First-principles data

According to rev-vdW-DF2, acac ligand detachment from Ir(acac)3* to give Ir(acac)2* + acac* on Ir(111) with O preadsorbed at 5.0 × 10¹⁴ atoms/cm² (1.61 nm² cell, acac: acetylacetonate) (remark: DFT didn't follow the whole path) has a transition-state Ir–O bond length for the bond being broken of 2.07 angstrom, a magnitude of the TS imaginary frequency with the slab atoms held fixed of 58 1/cm, a net adsorbate charge at the transition state from Bader analysis of 0.08 e and an E_ZPE(TS) − E_ZPE(IS) of -0.02 eV.